Simulation summary

| Compound | Functional | Remark | Formation energy taking CH4(g), NH3(g) and H2(g) as reference states [eV] |
|---|---|---|---|
| CH2N on the mixed nickel/silicon-terminated NiSi (111) surface | RPBE//rev-vdW-DF2 | the same calculation in rev-vdW-DF2 missed its lab check | 1.25 |